## TbPO4 (I41/amd)
r2SCAN results
n(Tb 5d) per atom summed over filled states: 1.2
band center ε_5d − E<sub>VBM</sub> of occupied Tb states: -3.36 eV
n(P 3p) per atom summed over filled states: 1.0
band center ε_3p − E<sub>VBM</sub> of occupied P states: -5.01 eV
n(O 2p) per atom summed over filled states: 5.0
band center ε_2p − E<sub>VBM</sub> of occupied O states: -2.57 eV